DFT results

r2SCAN+rVV10 gives cubic Al₄As₃Sb in #215 a magnetic moment per atom of 0.00 μ_B/atom.